Simulation summary

| crystal | symmetry | method | heat of formation [eV/atom] |
|---|---|---|---|
| SrLa₂Hf₃O₉ | P3̄m1 | SevenNet-0 (machine-learned potential) | -3.25 |